Simulation summary

RhNb (Pmma) (r2SCAN-relaxed structure, b < c < a) was studied in LAK, where its Fermi velocity averaged over the Fermi surface equals 4.99 ×10⁵ m/s. a two-atom system of uncharged P and Tl in free space (pair energy minus the sum of the isolated-atom energies, lowest state found) was studied in scalar-relativistic Hartree-Fock (remark: not checked against measurements), where its pair interaction energy at an interatomic distance of 0.6 Å equals 998.1 eV, its pair interaction energy at an interatomic distance of 0.7 Å equals 603.2 eV, its pair interaction energy at an interatomic distance of 0.8 Å equals 369.3 eV and its pair interaction energy at an interatomic distance of 0.9 Å equals 227.7 eV. Within scalar-relativistic LDA, a two-atom system of uncharged Fe and Xe in free space (pair energy minus the sum of the isolated-atom energies, lowest state found) (remark: not checked against measurements) is found to have a pair interaction energy at an interatomic distance of 1.3 Å of 43.41 eV, a pair interaction energy at an interatomic distance of 1.4 Å of 28.28 eV, a pair interaction energy at an interatomic distance of 1.5 Å of 18.32 eV, a pair interaction energy at an interatomic distance of 1.6 Å of 11.78 eV, a pair interaction energy at an interatomic distance of 1.8 Å of 4.640 eV and a pair interaction energy at an interatomic distance of 2 Å of 1.765 eV. Within rev-vdW-DF2, the sublimation 1/2 Sn2(OiPr)2Cl2(s) → SnC3ClH7O(g) (molecular crystal, space group P21/c, 2 formula units per primitive cell) (remark: this method missed its lab check on differences between like compounds; probably too high, as the crystal has no thermal expansion or disorder) is found to have a subl. entropy (298 K, 1 bar) of 224 J/(mol K). Within transition-state theory on r2SCAN on r2SCAN+rVV10 geometries, one H2O molecule in amorphous HfAl2O5 (remark: not checked against measurements; a learned potential made the glass; may hold only below about 10^-1 Pa; for the intact gas, which may also react with the glass; may be too low, as a cell with no path isn't counted; uncertain by an order of magnitude or more; a real film may be far more permeable; in some cells the gas reacts beyond the saddle) is found to have a dilute-gas permeability at 25 °C (log10 of the value in mol/(m s Pa), median of 2 cells) of -49.5. The band of the skeletal bend at W bonded to five F and two O (mixed with the Hf-F stretch of F bonded to Hf and W; the highest in wavenumber of 3 such; one mode per cell) at the reacting site after the step O-H* + WF6 → O-WF5* + HF on hydroxylated monoclinic HfO2(-111), with 2.3 terminal OH and 2.3 bridging OH per nm² (1.3 nm² cell) was studied in r2SCAN+rVV10 (remark: such values missed their lab check in r2SCAN+rVV10; the product may have lower forms), where its harmonic vibrational wavenumber ν̃ equals 499 1/cm and its ν̃_harm with H replaced by ²H equals 501 1/cm. Carbon incorporated on the oxygen sublattice (CO) in rutile SnO2 (P42/mnm) (orientationally averaged, 1×10²⁰ cm⁻³ defects in the +4 charge state, C displaced on relaxation into an interstitial–vacancy-like pair, without phonon–carrier scattering) was studied in HSE06 (partly with r2SCAN force constants) + T-matrix and Boltzmann transport (remark: the same calculation in r2SCAN missed its lab check on dopants that give free carriers; the defect's scattering is probably a little low; rough, as a distortion around the defect is nearly unstable), where its decrease in the lattice contribution to the thermal conductivity at 300 K equals 60 % and its increase in thermal resistivity at 300 K equals 32 m K/kW. Cr on Y's site in YAl3N4 (Cm) (an ordered alloy) was studied in DD-RSH-CAM, where its d_min(Cr–N), q = +2 equals 1.75 Å, its off-centre displacement of the Cr atom at charge +2 equals 0.03 Å, its d_min(Cr–N), q = +1 equals 1.81 Å, its off-centre displacement of the Cr atom at charge +1 equals 0.02 Å, its d_min(Cr–N), q = 0 equals 1.93 Å and its off-centre displacement of the Cr atom at charge 0 equals 0.02 Å. A surface Ga atom (bonded to 3 O, and to Cl of the adsorbate; 1.9 Å below the adsorbate-free surface's top heavy atom) beside reacted BCl3 (split into BCl2 (on O and Zn) and Cl (on Ga)) on pristine am-InGaZnO4 surface (adsorbed at a surface density of 0.86 × 10¹⁴ per cm²) was studied in PBEsol ΔSCF on r2SCAN+rVV10 geometries (remark: its lab check passed, but had no case like this; one small patch, and a learned potential made the glass; other products may be lower), where its ΔEB(Ga 2p3/2) relative to the substrate line equals 0.31 eV. the ligand substitution [Ni(H2PO4)(H2O)5]⁺ + H2PO4⁻ → [Ni(H2PO4)2(H2O)4] + H2O in aqueous solution (ligand, in any protonation state: phosphate) was studied in LC-ωPBE-D3(BJ)/SMD//B3LYP-D4 with no outer waters (remark: the same calculation in ωB97M-V/SMD missed its lab check; the method's mean absolute error on like measurements is 8.8 log units), where its log10 of the complex formation constant at 25 °C equals 6.6. migration of the S atom deeper into Rh at its (111) surface (1.8 S atoms/nm², from the lowest-energy site within 2.15 Å below the surface to the lowest-energy site at a depth of 2.15–4.3 Å) was studied in RPBE on rescaled rev-vdW-DF2 geometries (remark: not checked against measurements; a host atom moved far off its site; the saddle leads to a state with a displaced host atom), where its ZPE-uncorrected overall barrier equals 2.47 eV. Within rev-vdW-DF2//r2SCAN+rVV10, the reaction O-H* + BCl3 → O-BCl2* + HCl (first ligand exchange) on Si(100)-(2×1), with one OH and one H on each dimer, and every OH on the same side of the row (1.18 nm² cell) (remark: not checked against measurements) is found to have an energy of adsorption of the unreacted species (exothermic taken as negative) of -1.05 eV, a reaction energy from separated reactants to separated products of -0.68 eV, a pre-desorption reaction energy E_rxn (vs. separated reactants) of -0.88 eV and an energy cost of releasing the product molecule from the surface into the gas phase of 0.20 eV. SiH3SiH2 surface species on a Mo5Si3(110) slab with silicon termination was studied in rev-vdW-DF2, where its nearest surface Mo distance from adsorbate Si equals 2.49 Å, its nearest surface Mo distance from adsorbate H equals 1.86 Å, its largest Si-H bond length inside the adsorbate equals 1.63 Å and its d_Si–Si of the adsorbed species equals 2.35 Å. An O atom (bonded to 3 Ga; 3.21 Å from the defect) at interstitial H (charge -1; as a hydroxyl; nearest metals Ga at 2.5 Å, Ga at 2.5 Å, Ga at 2.8 Å, Ga at 3.0 Å and Ga at 3.0 Å) in Ga2O3 with an amorphous structure was studied in DFT-r2SCAN (remark: not checked against measurements; a learned potential made the glass; metals trap two of the electrons, and in HSE06 such forms are almost never as stable as charge +1; includes a lasting rearrangement of the glass; without the cell's charged background, about 0.2 eV higher per unit of positive charge; with the core hole its sign may differ), where its initial-state chemical shift of the O 1s binding energy from its mean in the defect-free film equals 0.39 eV and its initial-state oxygen 1s core-electron binding energy minus that of the same atom without the defect equals 0.23 eV. ferroelectric t-KNbO3(001) (P4mm) between (001)-oriented aluminum plates with no voltage across them (17 cation planes thick, ending in NbO2, fcc Al strained to fit the film, abrupt single-domain model) was studied in PBEsol with a finer k-mesh on r2SCAN+rVV10 geometries (remark: the same calculation in r2SCAN+rVV10 missed its lab check; sensitive to the k-mesh; carriers spilled into the film in r2SCAN+rVV10, so barriers and fields reflect a pinned band edge, not the interface; includes any change in the interface's bonding), where its change in electron barrier height on polarisation reversal (pointing away from the electrode minus towards it) equals -0.02 eV. An O atom (bonded to 3 In; to 3 In and 1 Zn without the defect; 3.32 Å from the defect) at interstitial H (charge -1; as a hydroxyl; nearest metals Zn at 2.2 Å, Zn at 2.4 Å, In at 2.6 Å, In at 2.6 Å and In at 2.7 Å) in amorphous In-Zn oxide (In:Zn = 1:1) was studied in DFT-r2SCAN (remark: not checked against measurements; a learned potential made the glass; metals trap two of the electrons, and in HSE06 such forms are almost never as stable as charge +1; includes a lasting rearrangement of the glass; without the cell's charged background, about 0.2 eV higher per unit of positive charge; with the core hole its sign may differ), where its initial-state chemical shift of the O 1s binding energy from its mean in the defect-free film equals -0.22 eV and its initial-state oxygen 1s core-electron binding energy minus that of the same atom without the defect equals -0.54 eV. gaseous IrFCl⁺ (quintet, cation of: chlorofluoroiridium) was studied in r2SCAN-D4//ωB97X-D3(BJ) (remark: the triplet is spin-contaminated, so the true gap may differ much), where its electronic energy of the triplet state with respect to the quintet state equals 0.35 eV. Within r2SCAN+rVV10//rev-vdW-DF2, SiCl3* → SiCl2* + Cl* on Ni(111) (remark: the same calculation in rev-vdW-DF2 missed its lab check) is found to have an intrinsic activation energy of the surface step, from the adsorbed reactant of 0.01 eV. the Σ9 (221)[1-10] symmetric tilt grain boundary in CsCl-type NiAl (uniaxial strain along the GB normal at 0 K with no lateral strain, 56-site bicrystal supercell, shortest dimension 4.0 Å, 14 Å between GBs, E_cut = 450 eV, zero strain at the clean bicrystal length, positive in tension) was studied in RPBE (remark: a lower structure of the boundary may exist; not fully relaxed), where its normal stress σ at a strain of 21.75% equals 12.8 GPa, its normal stress σ at a strain of 22.5% equals 12.8 GPa and its normal stress σ at a strain of 24% equals 12.1 GPa. Within harmonic transition-state theory on RPBE//rev-vdW-DF2, the reaction Ru(CH2CHCH2)2(cod)* + O* → Ru(CH2CHCH2)(cod)* + CH2CHCH2O* on Ru(0001) (cod: 1,5-cyclooctadiene) (remark: only an estimate, as no saddle converged) is found to have a 200 °C forward rate constant per site at unit coverages, log10(k/s⁻¹) of -3.6, a 300 °C forward rate constant per site at unit coverages, log10(k/s⁻¹) of -0.8, a 400 °C forward rate constant per site at unit coverages, log10(k/s⁻¹) of 1.2 and a log10 of the reverse rate constant in s⁻¹ at 300 °C, per site at unit coverages of -6.4. the reaction Ti(N(CH3)2)2(NH2)Cl2* → Ti(N(CH3)2)2(NH)Cl2* + H* on N/Ti-terminated TiN(100) was studied in harmonic transition-state theory on RPBE//rev-vdW-DF2, where its lg(k_fwd/s⁻¹) at 200 °C equals 1.0, its lg(k_fwd/s⁻¹) at 300 °C equals 3.0, its lg(k_fwd/s⁻¹) at 400 °C equals 4.5 and its log10 of the reverse rate constant in s⁻¹ at 300 °C, per site at unit coverages equals 6.0. A C atom (in C2H5Ga; bonded to 3 H and C) of reacted GaEt3 (split into C2H5Ga (on Ni) and 2 × C2H5 (on Si)) on clean NiSi(010) (Pnma setting, b the shortest axis) (adsorbed at a surface density of 0.89 × 10¹⁴ per cm²) was studied in r2SCAN+rVV10 (remark: the thin slab distorts; the surface is metastable, as it has a lower form; other products may be lower), where its d_C-H equals 1.09 Å, its carbon–carbon bond length equals 1.53 Å and its height z (z = 0 at the top heavy atom of the adsorbate-free surface) equals 3.9 Å. The 48 Ga atoms in amorphous In-Ga-Zn oxide (In:Ga:Zn = 1:4:1) (defect-free, quenched sample 1) was studied in DFT-r2SCAN (remark: such values missed their lab check; a learned potential made the glass), where its average magnitude of the ⁷¹Ga quadrupole coupling constant C_Q over all Ga atoms equals 16.0 MHz, its average magnitude of C_Q(⁷¹Ga) for the 30 Ga atoms bonded to 4 O equals 15.6 MHz, its average magnitude of C_Q(⁷¹Ga) for the 15 Ga atoms bonded to 5 O equals 17.8 MHz and its average magnitude of C_Q(⁷¹Ga) for the 3 Ga atoms bonded to 6 O equals 10.8 MHz. Within DFT-HSE06, an O vacancy holding one H (charge 0; as H on metal; the missing O was bonded to 2 Ga and 1 Zn; nearest metals Zn at 1.8 Å, Ga at 1.9 Å, Zn at 2.5 Å, Ga at 2.8 Å and Ga at 3.3 Å) in amorphous Ga-Zn oxide (Ga:Zn = 1:1) (remark: not checked against measurements; a learned potential made the glass) is found to have a ΔE vs. the mean of the q+1 and q−1 charge states (state q never stable if ΔE > 0) of 0.56 eV. Within PBE0-D3(BJ), the gas-phase reaction AlBr3 + H2O → AlBr2(OH) + HBr (remark: not checked against measurements) is found to have a reaction enthalpy at 298 K of 22.7 kJ mol⁻¹ and a ΔS_rxn at 298 K and 1 bar of 11 J/(mol K). Within DFT-r2SCAN, a Zn atom (bonded to 4 O; 3.10 Å from the defect) at an O vacancy holding two H (charge +2; as one H on metal and a hydroxyl; the missing O was bonded to 2 In and 2 Zn; nearest metals Zn at 1.8 Å, Zn at 2.3 Å, In at 2.5 Å, In at 2.6 Å and Zn at 2.8 Å) in a-InZnO (In:Zn = 1:3) (remark: such values missed their lab check; a learned potential made the glass) is found to have a C_Q(⁶⁷Zn) of 16.9 MHz and an asymmetry parameter η of the electric field gradient tensor of 0.68. Within HSE06 (relaxed in HSE06), amorphous In-Ga-O (In:Ga = 1:2) containing one interstitial O2 molecule (site next to a void, relaxing at q = 0 to triplet O2 with no O–metal bonds) (remark: a learned potential made the glass; not checked against measurements, and a related check on crystals missed; one site in one model; includes a lasting rearrangement of the glass) is found to have an effective two-electron correlation energy (U_eff) of 0.14 eV. Within DFT-PBEsol, the exchange of a host Si atom with a neighboring Si vacancy in Pt2Si (I4/mmm) (hop length 4.08 Å, hop vector (-0.5, 0.5, -0.5) in units of the lattice vectors a, b, c) (remark: not checked against measurements; the jump passes through an intermediate minimum) is found to have a migration energy Em of 3.90 eV. Within binary-encounter-Bethe (BEB) theory on Hartree-Fock orbitals with an ωB97M-V threshold, gaseous SnCl3(NEtMe) (name: trichloro(ethylmethylamido)tin) (remark: not checked against measurements) is found to have a σ_ion (total, electron impact, 70 eV) of 21.8 Å², a σ_ion (total, electron impact, 100 eV) of 21.2 Å², a σ_ion (total, electron impact, 200 eV) of 16.6 Å², a σ_ion (total, electron impact, 500 eV) of 9.61 Å² and a σ_ion (total, electron impact, 1000 eV) of 5.79 Å². One Ar atom in a-SiO2 after densification (at the bottleneck of one simulation cell, within a ring of 8 Si and 8 O, centered 1.9 Å from the nearest atom of the unperturbed glass, shortest contact Ar···O 2.49 Å) was studied in r2SCAN+rVV10 (remark: the glass is a bond-switching model), where its jump distance equals 3.1 Å, its maximum net displacement of a glass atom in the jump over the barrier equals 0.5 Å, its barrier height of that single hop above the higher of its two minima, at coarser numerical settings equals 0.40 eV and its single-jump Ea from the more stable side (coarser settings) equals 1.28 eV. Within DFT-r2SCAN, an O atom (bonded to 3 In and 1 Zn; 3.19 Å from the defect) at an O vacancy holding one H (charge -1; as H on metal; the missing O was bonded to 3 In and 1 Zn; nearest metals In at 1.7 Å, In at 2.1 Å, In at 2.5 Å, In at 2.7 Å and Zn at 3.7 Å) in amorphous In-Ga-Zn oxide (In:Ga:Zn = 3:1:2) (remark: such values missed their lab check; a learned potential made the glass; it may ionize in a larger cell; metals trap two of the electrons, and in HSE06 such forms are almost never as stable as charge +1) is found to have a ¹⁷O quadrupole coupling C_Q (eQV_zz/h) of 2.27 MHz and an asymmetry parameter η of the electric field gradient tensor of 0.76. Within optB88-vdW//rev-vdW-DF2, cyclo-CH2CH2CH2CH2CH2CH2 adsorbed on Co(0001) (remark: the same calculation in rev-vdW-DF2 missed its lab check on binding energies) is found to have an adsorption free energy in the harmonic approximation at 200 °C and 10 Pa of 0.38 eV, an adsorption free energy in the harmonic approximation at 300 °C and 10 Pa of 0.60 eV and an adsorption free energy in the harmonic approximation at 400 °C and 10 Pa of 0.82 eV.